First-principles data

According to r2SCAN meta-GGA, NbAsS2 (P-3m1) has a density of 4.45 g/cm³, an energy above competing phases of 11 meV/atom, a cohesive energy of 4.70 eV/atom and a states at Fermi level of 0.23 per eV per atom.
According to r2SCAN+rVV10, CsBi6NiGe4Te18 (#164) has a density of 5.30 g/cm³, an energy above competing phases of 97 meV/atom, a cohesive energy of 2.92 eV/atom and a states at Fermi level of 0.31 per eV per atom.
At the r2SCAN+rVV10 level, Ba2Nb2O7 (#36) shows a density of 5.92 g/cm³, an energy above competing phases of 17 meV/atom and a cohesive energy of 6.66 eV/atom.
According to r2SCAN meta-GGA, Na14LiCuSi16O16N16 (#1) has a density of 3.00 g/cm³, an energy above competing phases of 30 meV/atom and a cohesive energy of 5.27 eV/atom.
At the r2SCAN meta-GGA level, Zr3SnO8 (#35) shows a density of 6.32 g/cm³ and a cohesive energy of 6.81 eV/atom.
At the r2SCAN meta-GGA level, La2LuThN4 (#10) shows a density of 9.11 g/cm³, a cohesive energy of 6.36 eV/atom and a states at Fermi level of 0.196 per eV per atom.
At the DFT (PBEsol) level, Tm6ZnSb2 (#189) shows a density of 9.66 g/cm³, an energy above competing phases of 45 meV/atom and a states at Fermi level of 1.21 per eV per atom.
At the r2SCAN meta-GGA level, Hf3GeO8 (#215) shows a density of 9.59 g/cm³, an energy above competing phases of 13 meV/atom and a cohesive energy of 7.13 eV/atom.
At the r2SCAN+U level, Sr6MgFe2WO14 (P4/n) shows a density of 5.74 g/cm³, an energy above competing phases of 22 meV/atom and a states at Fermi level of 0.05 per eV per atom.
According to r2SCAN+rVV10, CsTa5W10SnSb2 (#12) has a density of 14.22 g/cm³, an energy above competing phases of 62 meV/atom, a cohesive energy of 7.24 eV/atom and a states at Fermi level of 0.39 per eV per atom.
At the r2SCAN meta-GGA level, Ti4InC3 (#194) shows a density of 5.65 g/cm³, an energy above competing phases of 1 meV/atom, a cohesive energy of 6.41 eV/atom and a states at Fermi level of 0.26 per eV per atom.
At the r2SCAN meta-GGA level, NaGa3O5 (#12) shows a density of 5.49 g/cm³, an energy above competing phases of 16 meV/atom and a cohesive energy of 4.70 eV/atom.
At the rev-vdW-DF2 level, SmBr2F (R3m) shows a density of 5.47 g/cm³ and an energy above competing phases of -11 meV/atom.
According to r2SCAN meta-GGA, MoB2O6 (#2) has a density of 2.82 g/cm³, an energy above competing phases of 65 meV/atom and a cohesive energy of 6.16 eV/atom.
According to r2SCAN meta-GGA, LaNb2O6 (#12) has a density of 5.45 g/cm³, an energy above competing phases of 70 meV/atom, a cohesive energy of 6.90 eV/atom and a states at Fermi level of 0.08 per eV per atom.
At the r2SCAN+rVV10 level, Ta4Bi (#139) shows a density of 14.76 g/cm³, a cohesive energy of 7.15 eV/atom and a states at Fermi level of 0.779 per eV per atom.